Calculated properties

crystal, symmetry, method, density of states within about 0.2 eV of the Fermi energy [states/eV per atom], ⟨v_F⟩ [10⁵ m/s]
intermetallic TiPtCuAl, "F-43m, #216", DFT-r2SCAN, 0.362, 2.760